Calculated properties

Within rev-vdW-DF2, the reaction CH3NHCH* → CH3NHC* + H* on Rh(111) is found to have a TS C···H distance (bond cleavage) of 1.39 Å, a ν‡ (magnitude of the imaginary frequency, fixed slab) of 485 cm-1, a net QTAIM charge on the adsorbate in the transition state of -0.06 e and a ZPE difference between transition state and initial state of -0.14 eV. Within r2SCAN+rVV10, Ti on an outer site of S in free-standing monolayer TiS3 (remark: not checked against measurements) is found to have a formation energy when neutral (from hcp Ti and α-S) of -0.70 eV, a defect formation energy in the neutral charge state, Ti-rich limit of -2.19 eV and a defect formation energy in the neutral charge state, S-rich limit of 3.77 eV. Within ωB97M-V//ωB97X-D3(BJ), the gas-phase dissociative ionization e⁻ + GaF3(PMe3) → GaF2(PMe3)⁺ + F + 2 e⁻ (remark: not checked against measurements) is found to have a thermochemical threshold at 0 K of 11.78 eV. Within DD-PBE0, an O vacancy in amorphous In-Ga oxide (In:Ga = 1:5) (180-atom sample no. 6, Fermi level at the conduction band minimum, against ½O2) (remark: a learned potential made the glass; not checked against measurements; corrected for the glass's own relaxation) is found to have an E_form,min + E_mig (long-range), charge +2 of 5.76 eV. gaseous CF3CH2I (name: 1,1,1-trifluoro-2-iodoethane) was studied in binary-encounter-Bethe (BEB) theory on Hartree-Fock orbitals with an ωB97M-V threshold (remark: not checked against measurements), where its total electron-impact ionization cross section at 70 eV equals 11.0 Å², its total electron-impact ionization cross section at 100 eV equals 11.0 Å², its total electron-impact ionization cross section at 200 eV equals 9.11 Å², its total electron-impact ionization cross section at 500 eV equals 5.61 Å² and its total electron-impact ionization cross section at 1000 eV equals 3.48 Å². Within r2SCAN+rVV10 on rescaled rev-vdW-DF2 geometries, Si at a subsurface interstitial site of the Al/Sc-terminated Al₃Sc(111) surface (1.1 Si atoms/nm², most stable site up to 2.15 Å deep) (remark: the same calculation in rev-vdW-DF2 missed its lab check on pure metals; metastable, as a structure with a displaced host atom lies lower) is found to have an absorption energy (Si taken from solid Si, negative if exothermic) of 0.57 eV and a relative energy vs. surface Si of 0.98 eV. Within r2SCAN+rVV10, the reaction Si-N + NH3 → Si-NH2 + H-N of one molecule with one Si-N bond in hydrogenated amorphous silicon carbonitride (SiCN:H) with 39% H (modelled as Si36N22C28H54) (at one 1.77 Å bond picked for a low transition state, with the attacked Si bonded to 3 N and 1 C, and the leaving N to 3 Si at angles of 118° and 122° to the bond) (remark: the glass is a bond-switching model; rough, as the saddle's unstable mode wasn't resolved) is found to have a zero-point correction to ETS, with the free gas and the empty glass as reference of 0.12 eV. Within r2SCAN + one-dimensional multiphonon theory with HSE06 coupling, a silicon–nitrogen divacancy in beta-Si₃N₄ (on the N site with 3 Si neighbours at a mean 1.73 Å, net spin 2 μB at charge +1 and 1 μB at charge 0) (remark: such values missed their lab check badly, and real capture can be far faster) is found to have a hole trapping cross-section at room temperature, direct multiphonon mechanism, trap charge 0 before capture of 1e-14 cm². An F atom (bonded to Si; one of 2 alike) of intact adsorbed SiF4 on clean AlN(101̄0) slab (coverage 1.08 per nm²) was studied in r2SCAN+rVV10 (remark: at best metastable, as a reacted form is lower), where its F-Si bond distance equals 1.54 Å and its vertical distance above the highest heavy atom of the adsorbate-free surface equals 2.9 Å. Within DD-PBE0, self-trapped holes (a peroxide at charge +2) in amorphous In-Ga oxide (In:Ga = 2:1) (on atoms within a few Å of an O site at the top of the valence band, originally bonded to Ga at 1.81 Å, In at 2.08 Å, In at 2.14 Å, Fermi level at the conduction band minimum, against the perfect film) (remark: a learned potential made the glass; not checked against measurements, and a related check on crystals missed; a single hole may be bound too weakly; one site in one model) is found to have a formation energy of the defect in the +1 charge state of 2.05 eV. Within RPBE//rev-vdW-DF2, SiF₃CH₃* → SiF₂CH₃* + F* on Si-terminated tetragonal MoSi₂(112) with 14.5 F/nm² preadsorbed (1.24 nm² cell) (remark: not checked against measurements; the surface itself rearranges; the layer rearranges into a lower form than its reference; an adsorbed state may be short-lived; the layer rearranges into a higher form than its reference, and a lower one may exist; the layer has a lower arrangement that the search missed; may include a further rebuilding of the surface) is found to have a surface reaction energy ΔE, each adsorbate in its own cell of 2.09 eV. Within DFT (r2SCAN), one added water molecule (whole or as two hydroxyls) in amorphous In-Zn oxide (In:Zn = 5:1) (at a site beside a void where it rests at charge 0 as two hydroxyls, with O bonded to Zn at 2.00 Å, In at 2.27 Å, In at 2.28 Å, and O bonded to Zn at 2.10 Å, In at 2.20 Å, In at 2.22 Å, Fermi level at the conduction band minimum, against water vapour) (remark: a learned potential made the glass; not checked against measurements, and a related check on crystals missed; without dispersion; one site in one model) is found to have a formation energy of the defect in the 0 charge state of -1.66 eV.